Computed values

Formula & Case & Method & Remark & Isotropic part of the ²⁹Si hyperfine tensor [MHz] & A$_{dip}$(²⁹Si) (A∥ = A$_{iso}$ + 2A_dip) [MHz] \\
\hline
4H-SiC & Ta interstitial defect, 4H polytype, charge +2, spin 1/2, about Cs symmetry, nucleus: Si with 3 C at 1.76 to 1.92 Å and 1 Ta at 2.26 Å, 2.26 Å from the atom with the most spin & DD-PBE0 on HSE06 geometries & the isotropic part lacks core polarization & 8.26 & 2.43 \\
Si & S–F defect pair (S$_{Si}$–F$_{i}$), charge 0, spin 1/2, about Cs symmetry, nucleus: Si with 4 Si at 2.36 to 2.37 Å, 5.88 Å from the atom with the most spin, mean of 2 alike & DD-PBE0 on HSE06 geometries & probably depends on the cell's size; sensitive to the k-mesh; the isotropic part lacks core polarization & -21.5 & -0.30 \\